Computed values

MgY2Te4 [R-3m] / optB88-vdW / computed Eg (direct) 1.965 eV